First-principles data

Q: What does DD-PBE0 on HSE06 geometries give for the Mg-Mg pair (Mg(Si)–Mg(Si)) in 4H-SiC (4H polytype, charge 0, spin 2, on the hexagonal site of Si and the quasi-cubic site of Si, about C1 symmetry, nucleus: C with 3 Si at 1.82 to 1.84 Å and 1 Mg at 2.08 Å, 3.21 Å from the atom with the most spin) (remark: a state with opposed spins is lower; the ground state is unsure)?
A: The carbon-13 contact hyperfine coupling is 6.23 MHz, the ¹³C anisotropic hyperfine parameter b (A∥ = a + 2b) is 4.78 MHz and the Voronoi atomic spin population ρ is 0.205 electrons.